We ran TM on Al2BGaN4 (No. 82) and found that its hole mass (harmonic mean over directions) is 0.623 m_e. We ran LDA on NaLi3TiS4 (P-43m) and found that its hole mass (harmonic mean over directions) is 1.727 m_e.